{"compound": "orthorhombic LaZn2", "space_group": "Imma, No. 74", "system": "at 4 GPa", "method": "DFT-r2SCAN", "longest distance from Zn to its first shell of neighbours [Å]": 2.661, "change in volume [%]": -7.575}